{"compound": "silicon", "space_group": "Fd-3m", "system": "V on Si's site at the perfect 60° dislocation, Burgers vector 1/2⟨110⟩, line along ⟨110⟩, glide plane (111), core structure: glide set, with a 5/7 ring and its core atoms paired along the line, one defect per 15.4 Å of line", "method": "HSE06 on r²SCAN geometries", "remark": "the same calculation in r2SCAN missed its lab check", "Eb to the dislocation (Eb > 0 attractive), EF − E_VBM = 0.23 eV [eV]": 1.49, "Eb to the dislocation (Eb > 0 attractive), EF − E_VBM = 0.73 eV [eV]": 0.99}
{"compound": "silicon carbide", "space_group": "F-43m", "system": "V on Si's site at the C core of the 90° Shockley partial, Burgers vector 1/6⟨112⟩, line along ⟨110⟩, glide plane (111), core structure: glide set, with the double-period reconstruction, one defect per 12.3 Å of line", "method": "r2SCAN", "remark": "this method missed its lab check in Si", "Eb to the dislocation (Eb > 0 attractive), EF − E_VBM = 0.52 eV [eV]": 0.54, "Eb to the dislocation (Eb > 0 attractive), EF − E_VBM = 1.72 eV [eV]": 1.00}
{"compound": "gallium(III) arsenide", "space_group": "F-43m", "system": "P on As's site at the Ga core of the perfect 60° dislocation, Burgers vector 1/2⟨110⟩, line along ⟨110⟩, glide plane (111), core structure: glide set, with a 5/7 ring and a single period, one defect per 16.0 Å of line", "method": "HSE06 on r²SCAN geometries", "remark": "the same calculation in r2SCAN missed its lab check in Si", "dislocation binding energy of the defect with charge 0, positive if attractive [eV]": 0.13}